Calculated properties

When tetragonal PdLaPO (P4/nmm) is calculated with DFT-r2SCAN, the interband part of Im ε(ω) at a photon energy of 3 eV is 8.1 and the interband part of Im ε(ω) at a photon energy of 5 eV is 4.3.

When Ti2Pd4Zn3 (C2/m) is calculated with DFT-r2SCAN, the interband part of Im ε(ω) at a photon energy of 3 eV is 19 and the interband part of Im ε(ω) at a photon energy of 5 eV is 7.7.

When hexagonal Ni3La2Si (P63/mmc) is calculated with DFT-r2SCAN, the interband part of Im ε(ω) at a photon energy of 0.5 eV is 66, the interband part of Im ε(ω) at a photon energy of 0.75 eV is 62, the interband part of Im ε(ω) at a photon energy of 1 eV is 38, the interband part of Im ε(ω) at a photon energy of 1.25 eV is 29, the interband part of Im ε(ω) at a photon energy of 1.5 eV is 30 and the interband part of Im ε(ω) at a photon energy of 2 eV is 28.

We ran DFT-r2SCAN on monoclinic IrNiGe2 (P21/m) and found that its interband part of Im ε(ω) at a photon energy of 0.5 eV is 54, its interband part of Im ε(ω) at a photon energy of 0.75 eV is 39, its interband part of Im ε(ω) at a photon energy of 1 eV is 31, its interband part of Im ε(ω) at a photon energy of 1.25 eV is 26, its interband part of Im ε(ω) at a photon energy of 1.5 eV is 19 and its interband part of Im ε(ω) at a photon energy of 2 eV is 18.

When tetragonal AlCu2Ni5 (I4/mmm) is calculated with DFT-r2SCAN, the interband part of Im ε(ω) at a photon energy of 3 eV is 9.4 and the interband part of Im ε(ω) at a photon energy of 5 eV is 6.8.

We ran DFT-r2SCAN on monoclinic Sn2Ag8Mg (C2/m) and found that its interband part of Im ε(ω) at a photon energy of 0.5 eV is 119, its interband part of Im ε(ω) at a photon energy of 0.75 eV is 61, its interband part of Im ε(ω) at a photon energy of 1 eV is 48, its interband part of Im ε(ω) at a photon energy of 1.25 eV is 36, its interband part of Im ε(ω) at a photon energy of 1.5 eV is 29 and its interband part of Im ε(ω) at a photon energy of 2 eV is 19.

When rhombohedral PtLa2Se (R-3m) is calculated with r²SCAN+rVV10, the interband part of Im ε(ω) at a photon energy of 0.5 eV is 48, the interband part of Im ε(ω) at a photon energy of 0.75 eV is 28, the interband part of Im ε(ω) at a photon energy of 1 eV is 17, the interband part of Im ε(ω) at a photon energy of 1.25 eV is 8.4, the interband part of Im ε(ω) at a photon energy of 1.5 eV is 9.8 and the interband part of Im ε(ω) at a photon energy of 2 eV is 3.2.

We ran DFT-r2SCAN on orthorhombic SrF (Fddd) and found that its interband part of Im ε(ω) at a photon energy of 3 eV is 0.64 and its interband part of Im ε(ω) at a photon energy of 5 eV is 1.1.

We ran DFT-r2SCAN on La2Sc2Ge2O (I4/mmm) and found that its interband part of Im ε(ω) at a photon energy of 0.5 eV is 28, its interband part of Im ε(ω) at a photon energy of 0.75 eV is 15, its interband part of Im ε(ω) at a photon energy of 1 eV is 15, its interband part of Im ε(ω) at a photon energy of 1.25 eV is 15, its interband part of Im ε(ω) at a photon energy of 1.5 eV is 15 and its interband part of Im ε(ω) at a photon energy of 2 eV is 15.

We ran DFT-r2SCAN on rhombohedral ZnTi2C (R-3m) and found that its interband part of Im ε(ω) at a photon energy of 0.5 eV is 23, its interband part of Im ε(ω) at a photon energy of 0.75 eV is 29, its interband part of Im ε(ω) at a photon energy of 1 eV is 32, its interband part of Im ε(ω) at a photon energy of 1.25 eV is 42, its interband part of Im ε(ω) at a photon energy of 1.5 eV is 22 and its interband part of Im ε(ω) at a photon energy of 2 eV is 15.

When cubic GaAgScY (F-43m) is calculated with DFT-r2SCAN, the interband part of Im ε(ω) at a photon energy of 0.5 eV is 44, the interband part of Im ε(ω) at a photon energy of 0.75 eV is 42, the interband part of Im ε(ω) at a photon energy of 1 eV is 21, the interband part of Im ε(ω) at a photon energy of 1.25 eV is 17, the interband part of Im ε(ω) at a photon energy of 1.5 eV is 23 and the interband part of Im ε(ω) at a photon energy of 2 eV is 14.

When tetragonal Al3Mn (I4/mmm) is calculated with DFT-r2SCAN, the interband part of Im ε(ω) at a photon energy of 3 eV is 20 and the interband part of Im ε(ω) at a photon energy of 5 eV is 11.